Ag₂SbSm₅ in I4/mcm, no. 140, (100) slab / r2SCAN+rVV10 / E_surf 1.13 J/m²
As₅Nb₈Si₁₁ in Pmm2, no. 25, (001) slab / r2SCAN meta-GGA / E_surf 1.08 J/m²